Calculations on a (112)-oriented surface of LaRuPtSi2 [P4/nmm, no. 129] with r2SCAN yield a work function Φ of 3.92 eV. Calculations on the (010) surface of Ag13Zn2 [P-1] with r2SCAN yield a work function Φ of 4.22 eV. With r2SCAN+rVV10, we obtain for a (100)-oriented surface of Y4C5 [Pbam, no. 55] a work function Φ of 3.46 eV. With r2SCAN, we obtain for the (001) surface of IrCu2Zn [Cmcm] a work function Φ of 5.06 eV.